First-principles data

| crystal | space group | case | method | remark | result |
|---|---|---|---|---|---|
| the fourth transition state in the aqueous cleavage of the Si-N bond of Si(SiH3)(NH2)2-NHSiH3 (a cluster model of silicon-rich nitride) by water | - | 3 further explicit waters, in pure water, associative path; at this point: Si-N breaks | B3LYP-D4/C-PCM | - | Si-N distance (bond to the leaving group) 2.581 Å; magnitude of the imaginary frequency 83 cm-1 |
| a-InGaZnO4 model prepared by cooling at 270 K/ps | - | Ga atom (bonded to 4 O; 3.52 Å from the defect) at an O vacancy holding one H (charge +1; as H on metal; the missing O was bonded to 1 In and 2 Ga; nearest metals Ga at 1.8 Å, Ga at 2.0 Å, In at 2.5 Å, In at 3.2 Å and Zn at 3.2 Å) | DFT-r2SCAN | such values missed their lab check; a learned potential made the glass; includes a lasting rearrangement of the glass; the sign means little, as η is near 1 | quadrupole coupling C_Q of ⁷¹Ga -6.1 MHz; field-gradient asymmetry η 1 |
| aqueous-phase Si–O bond scission in the SiO2 cluster model Si(OH)3-OSi(OH)3 by HF in the presence of H3PO4 | - | explicit solvation by 3 extra waters, 1 molar etchant in preassociated form, associative channel | ωB97M-V/SMD//B3LYP-D4 | this method missed its lab check | Gibbs energy barrier at 25 °C (largest rise from the reactants or any minimum reached first) 59.7 kJ/mol; log10 of the Eyring rate per bond in s⁻¹ (25 °C, 1 mol/L of preassociated etchant) 2.3 |
| single N-for-O substitution in an amorphous oxide with cation composition In:Ga:Zn = 5:1:6 | - | threefold O site in the pristine host, with Ga at 1.84 Å and In at 2.06 and 2.16 Å | DFT-r2SCAN | a learned potential made the glass; not checked against measurements, and a related check on crystals missed; a single hole may be bound too weakly; one site in one model | effective correlation energy U 0.64 eV |
| A-type lanthana | - | V_La defect, spin-polarized, total moment 1 μB at charge state -2 and 0 μB at charge state -3 | DD-r2SCAN | one charge is never the lowest (negative U); the host also self-traps holes; such values missed their lab check | vertical photoionization energy (hole release from charge -2) 2.88 eV |
| CH3C(CH2)CH3 adsorbate on W(110) | - | - | detailed balance with unit sticking on rev-vdW-DF2 | this method missed its lab check on binding energies | log10 of the desorption rate constant in s⁻¹ (200 °C) -0.6; log10 of the desorption rate constant in s⁻¹ (300 °C) 2.6; log10 of the desorption rate constant in s⁻¹ (400 °C) 4.9 |
| rutile TiO2/ZrO2 (110) superlattice | - | 2 + 1 cation planes per period, cell relaxed to zero stress, P-1 | HSE06 on r2SCAN+rVV10 geometries | not checked against measurements; the rutile cell can't hold a distortion that may lower it | calculated band gap 3.81 eV |
| abstraction reaction Zn(C2H5)2 + Cl → Zn(C2H4)(C2H5) + HCl in the gas phase | - | - | ωB97M-V//ωB97X-D3(BJ) | - | reaction enthalpy at 298 K -42.4 kJ/mol; Gibbs energy of reaction at 100 °C and 1 bar -51.6 kJ/mol; Gibbs energy of reaction at 200 °C and 1 bar -54.3 kJ/mol; Gibbs energy of reaction at 300 °C and 1 bar -57.2 kJ/mol; Gibbs energy of reaction at 400 °C and 1 bar -60.1 kJ/mol |
| (101)-oriented alpha-cristobalite SiO2 with a silanol number of 4.9 OH/nm2 (all single silanols) | - | reaction O-SiH(NMe2)2* + OH → O-Si(NMe2)2* + H2O (hydrogen abstraction by a radical; following O-H* + SiH(NMe2)3 → O-SiH(NMe2)2* + HNMe2; the grafted Si is bonded to one O of the surface), lateral cell size 1.63 nm² | rev-vdW-DF2//r2SCAN+rVV10 | not checked against measurements | reaction energy (from the separated reactants to the separated products) -1.34 eV; reaction energy (from the separated reactants to the adsorbed products, before desorption) -1.57 eV; desorption energy of the gaseous product 0.23 eV |
| dangling bond of N3≡Ga• type near the Al0.25Ga0.75N(0001)/Al2O3 interface | - | 0.9 Å into the Al0.25Ga0.75N from interface 1, the Ga face, (0001), of Al0.25Ga0.75N against Al2O3, total charge 0, reaction: Ga-H + H2O → Ga-OH + H2 | DFT-r2SCAN | one path at one site in one model; the products have a lower arrangement; not checked against measurements | reverse barrier 0.82 eV; reaction energy (final less initial state) -0.05 eV |
| diamond cubic silicon | Fd-3m | B_Si–Si_i, charge 0, spin 1/2, about Cs symmetry, nucleus: Si with 4 Si at 2.33 to 2.36 Å, 3.25 Å from the atom with the most spin | DFT-HSE06 | this charge is never the stable one; the isotropic part lacks core polarization | isotropic ²⁹Si hyperfine coupling a -77.8 MHz; axial ²⁹Si hyperfine coupling b (A∥ = a + 2b) -17.7 MHz |
| pristine β-Si3N4(0001) | - | surface N atom (bonded to 3 Si; level with the surface's top heavy atom; one of 3 alike) | HSE06 ΔSCF on r2SCAN+rVV10 geometries | its lab check passed, but had no case like this; the surface is metastable, as it has a lower form | core-level N 1s binding energy (from the vacuum level, calibrated to one measured line) 404.22 eV; core-level N 1s binding-energy shift (relative to the substrate's own line) 1.56 eV |
| substrate-free ZrO2 film with a thickness of 6 cation layers, cut parallel to the (001) plane of the polar Pca21 crystal | - | polar axis c, with 1 × (3 O replaced by 2 N) on each face per 27 Å² cell, faces named by its polarization as cut | r2SCAN on r2SCAN+rVV10 geometries | not checked against measurements; the film left that phase as it relaxed, and what it became depends on the search; rough, as the bare film leaves this phase | energy change from the bare film (per 3 O replaced by 2 N, taking up NH3 and giving off H2O, negative if favorable) 5.382 eV |
| clean α-Al2O3(0001) surface | - | Cl atom (bonded to Al of the surface) of reacted SiMeCl3 (split into CH3Cl2Si (on Al and O) and Cl (on Al)), adsorption density 0.73 nm⁻² | HSE06 ΔSCF on r2SCAN+rVV10 geometries | not checked against measurements; other products may be lower | core-level Cl 2p3/2 binding-energy shift (relative to Cl bonded to Si in gaseous SiMeCl3) -3.30 eV |
| substrate-free Hf0.5Zr0.5O2 film with a thickness of 6 cation layers, cut parallel to the (100) plane of the polar Pca21 crystal | - | c-axis polarization, alternating hafnium and zirconium planes, HF uptake of 1 per 26 Å² per side | one-shot HSE06 on r2SCAN+rVV10 orbitals and geometries | not checked against measurements; sensitive to the arrangement of H; the k-mesh can miss a band edge | ionisation energy (polarization's positive face) 8.58 eV; ionisation energy (polarization's negative face) 8.80 eV; electron affinity (polarization's positive face) 2.88 eV; electron affinity (polarization's negative face) 3.09 eV; calculated band gap (counting any surface states) 5.70 eV |
| *Al(CH3)ClF → *Al(CH3)Cl + *F on Al3Ta(110) (Al-terminated) | - | - | harmonic transition-state theory on rev-vdW-DF2 | this method missed its lab check on barriers | log10 of the forward rate constant in s⁻¹ (200 °C) 6.1; log10 of the forward rate constant in s⁻¹ (300 °C) 7.5; log10 of the forward rate constant in s⁻¹ (400 °C) 8.5; log10 of the backward rate constant in s⁻¹ (300 °C, per site at unit coverages) 13.1; log10 of the reaction probability per collision from the gas (300 °C) 0.0 |
| Cl adlayer on the Al-terminated Al3Ti(110) surface | - | lateral cell area: 1.4 nm² | rev-vdW-DF2 | the surface itself rearranges; at best metastable in rev-vdW-DF2; may be far too high, as forms that rebuild the surface were set aside | work function (8.6 per nm²) 5.17 eV; mean Bader charge per adsorbate (8.6 per nm²) -0.83 e |
| pristine CoSi2(111) terminated by a complete Si–Co–Si triple layer | - | Si atom (bonded to 2 H and 2 N) of intact adsorbed SiH2(NHtBu)2, adsorption density 0.91 nm⁻² | r2SCAN ΔSCF on r2SCAN+rVV10 geometries | its lab check passed, but had no case like this; at best metastable, as a reacted form is lower | core-level Si 2p3/2 binding energy (from the Fermi level, calibrated to one measured line) 101.05 eV; core-level Si 2p3/2 binding-energy shift (relative to the substrate's own line) 1.66 eV; initial-state part of the Si 2p3/2 shift (relative to the substrate's own line) 0.23 eV; final-state (screening) part of the Si 2p3/2 shift (relative to the substrate's own line) 1.43 eV |
| gaseous Ge(allyl)Cl3 | - | name: (allyl)trichlorogermane | ωB97X-D3(BJ) | - | shortest Ge-C distance (center to ligand) 1.937 Å; longest Ge-C distance (center to ligand) 3.724 Å; Ge-Cl distance (center to ligand) 2.129 Å; Cl-Ge-Cl angle 108 degrees; smallest Cl-Ge-allyl angle 93 degrees; largest Cl-Ge-allyl angle 137 degrees |
| HNMe2 adsorbed on bare rutile TiO2(110) | - | molecular adsorption, coverage 0.87 nm⁻² | r2SCAN+rVV10 | depends on the slab's thickness | adsorption energy (negative if bound) -1.77 eV |
| CuAu-I Ga0.5Al0.5As | - | Pt_Ga defect, ordered phase of the alloy | DFT-HSE06 | - | distance from the Pt atom to its nearest neighbour, As (charge -2) 2.44 Å; displacement of the Pt atom from the lattice site (charge -2) 0.08 Å |
| rutile stannic oxide | - | Al_Sn defect, defect charge -1, concentration 1e20 cm⁻³, carrier-phonon scattering not included | PBEsol (partly with r2SCAN force constants) + T-matrix and Boltzmann transport | the same calculation in r2SCAN missed its lab check on dopants that give free carriers; the defect's scattering is probably a little low | mean phonon-defect scattering rate from the force-constant change alone (1.5 THz) 0.45 ns⁻¹; mean phonon-defect scattering rate from the force-constant change alone (2 THz) 1.5 ns⁻¹; mean phonon-defect scattering rate from the force-constant change alone (3 THz) 15 ns⁻¹; mean phonon-defect scattering rate from the force-constant change alone (4 THz) 40 ns⁻¹; mean phonon-defect scattering rate from the force-constant change alone (6 THz) 37 ns⁻¹; mean phonon-defect scattering rate from the force-constant change alone (8 THz) 96 ns⁻¹ |
| clean (110) surface of molybdenum | - | reaction MoOF4 → MoOF3* + F* at a full inhibitor layer of aniline (bound by aniline → C6H6N* + ½ H2; 2.6 per nm²), slab cell with a surface area of 1.54 nm² | r2SCAN+rVV10 | the inhibitors move aside, over an unknown barrier | Bader charge of the reacting F atom at the transition state -0.74 e |
| non-crystalline SiO2 with 1 mol of OH per 6 mol of Si (simulation cell Si36O75H6) | - | one Xe atom, at the minimum-energy site of one simulation cell, centre 3.08 Å from the closest atom of the guest-free glass, closest contact Xe···O = 3.21 Å | r2SCAN on r2SCAN+rVV10 geometries | not checked against measurements; the glass is a bond-switching model | solution energy (from the free gas, negative if bound) 0.28 eV |